First-principles data

formula	symmetry	system	functional	remark	result
gas-phase reaction GeMe3Cl → GeMe2Cl + Me	-	-	r2SCAN-D4//PBE0-D3(BJ)	-	bond dissociation enthalpy, ΔH_298 308.8 kJ/mol
P21/c monoclinic phase of Hf0.5Zr0.5O2 with B dopants at 6.25% of cation sites and charge-neutralizing O vacancies at 1.56% of sites	-	fully relaxed, single Hf15Zr15B2O63 SQS	r2SCAN+rVV10	-	CN_eff(B) 3.0; mean interatomic distance from B to its bonded neighbors 1.385 Å; CN_eff(Hf) 6.6; mean interatomic distance from Hf to its bonded neighbors 2.121 Å; CN_eff(Zr) 6.6; mean interatomic distance from Zr to its bonded neighbors 2.134 Å
amorphous In-Ga-Zn-O (In:Ga:Zn = 3:2:1)	-	In atom (bonded to 6 O at 2.06 to 2.28 Å), pristine structure from quench run 1	LAK on r2SCAN geometries	such values missed their lab check, which had only other elements; a learned potential made the glass	¹¹⁵In nuclear quadrupole coupling constant (C_Q) 196 MHz
Si(OH)3-N(SiH3)2 + N(CH3)4⁺/OH⁻ reaction in water (Si–N cleavage, silicon nitride cluster model)	-	associative route in 1 M pre-associated etchant with 3 extra explicit solvent waters	r2SCAN-D4/SMD//B3LYP-D4	this method missed its lab check; ωB97M-V's Si-N barriers are far below those from measured etch rates	ΔG‡ at 25 °C (maximum rise in G from the reactants or any prior minimum) 67.0 kJ/mol; log10 of the Eyring rate constant per bond (s⁻¹) at 25 °C and 1 M preassociated etchant 1.1
gaseous CuH(dmap)	-	dmap: 1-dimethylamino-2-propoxide	ωB97X-D3(BJ)	-	μ_tot 4.64 D
tungsten silicide (WSi2)	I4/mmm, #139	vacancy-mediated lithium diffusion, substitutional on the Si site, paired with V_Si	PBEsol on r2SCAN geometries	not checked against measurements; activation energies built on it missed their lab check	in-plane migration barrier, (001) plane 0.43 eV; Em (3D), upper bound 2.08 eV; energy of the highest solute–vacancy exchange transition state above the lowest-energy solute–vacancy pair 0.30 eV
freestanding monolayer h-BN with Ga substituted at the B site	-	-	rev-vdW-DF2	depends on the cell's size; a lower bound, as the guest's own compounds aren't counted; not checked against measurements	E_f(q = 0), B-rich, μ_Ga = μ(solid Ga) 4.25 eV; E_f(q = 0), N-rich, μ_Ga = μ(solid Ga) 1.70 eV
initially clean a-InGaZnO4 after O → 2 F exchange at 6.0 O sites per nm²	-	1.16 nm² supercell	RPBE//r2SCAN+rVV10	one patch of a glass that a learned potential made	shift of the vacuum level from the unmodified surface, relative to the potential deep in the slab 0.32 eV
gas-phase reaction Hf(N(CH3)2)3Cp + Si(OH)(NH2)3 → Hf(OSi(NH2)3)(N(CH3)2)3 + CpH	-	second reactant: a molecular model of a silanol on nitride; surface modeled: silicon nitride	PW6B95-D3(BJ)//ωB97X-D3(BJ)	not checked against measurements; another of the model's groups binds in the highest saddle, which may lie too low	Δ‡H at 298 K (singlet PES, referenced to separated reactants) 18.6 kJ/mol
amorphous HfO2 with a surface OH density of 6.7 nm⁻²	-	surface Hf atom (bonded to 6 O, and to I of the adsorbate; 3.3 Å below the adsorbate-free surface's top heavy atom) beside intact adsorbed EtI, adsorbed at a surface density of 0.84 × 10¹⁴ per cm²	PBEsol ΔSCF on r2SCAN+rVV10 geometries	its lab check passed, but had no case like this; one small patch, and a learned potential made the glass; its calibration, in a metal, may not carry over; less sure for a transition metal in a compound	Hf 4f7/2 XPS peak position on a binding-energy scale zeroed at the adsorbate-free surface's vacuum level and calibrated with one measured line 20.40 eV
isolated slab with 12 metal-atom layers built from bulk P21/c ZrO2 in the (101) orientation	-	clean slab	one-shot HSE06 on r2SCAN+rVV10 orbitals and geometries	not checked against measurements	surface formation energy (mean of both faces) 1.57 J m-2; energy above the bulk monoclinic (P21/c) polymorph 340.1 meV per cation
amorphous Al2O3 with 7.2 OH per nm²	-	reaction O-H* + MoO2Cl2 → O-MoO2Cl* + HCl at a full inhibitor layer of (dimethylamino)trimethylsilane (bound by SiMe3(NMe2) + H* → SiC3H9* + C2H7N; 2.7 per nm²), 1.11 nm² cell, gas at 10 Pa	transition-state theory on r2SCAN+rVV10	not checked against measurements; one patch of a glass that a learned potential made; the slab has a lower form; with estimated vibrations	log10 of the site-normalised net rate (s⁻¹) at 250 °C, parallel reactions not considered -2.6; log10 of the site-normalised net rate (s⁻¹) at 400 °C, parallel reactions not considered -2.2; log10 of the site-normalised net rate (s⁻¹) at 550 °C, parallel reactions not considered -1.9
rearranged form of amorphous Si3N4 with NH2 and NH	-	one impact of a neutral 15 eV Ar atom, incident along the normal, on a line that passes 1.12 Å from N 4.2 Å below the top and 0.41 Å from Si 5.2 Å below the top, slab at 0 K, at the moment of the greatest force on the projectile	r2SCAN+rVV10 on r2SCAN geometries	not checked against measurements; one trajectory, not a mean; a learned potential made the glass	E_pot relative to the resting slab plus the isolated projectile 5.28 eV
oxygen interstitial (O_i) in a-In-Ga-Zn-O with In:Ga:Zn = 3:1:1	-	at a site where it rests at charge 0 as a peroxide ion, with O bonded to In at 2.16 Å, In at 2.19 Å, and O bonded to In at 2.16 Å, In at 2.19 Å, Zn at 2.48 Å, Fermi level at the conduction band minimum, against ½O2	r2SCAN	a learned potential made the glass; not checked against measurements, and a related check on crystals missed; a single hole may be bound too weakly; one site in one model	formation energy in charge state -1 0.26 eV
rutile SnO2	P42/mnm	interstitial P, with the pure elements as reservoirs	HSE06	a lower state may be missing; not checked against measurements	energy of formation for net charge +3 with the electron chemical potential at the VBM -5.08 eV
InH2⁻ + PH3⁺ ion-pair channel of gas-phase InH2(PH3) under electron impact	-	-	CCSD(T)//ωB97X-D3(BJ)	not checked against measurements	thermochemical onset at 0 K 8.72 eV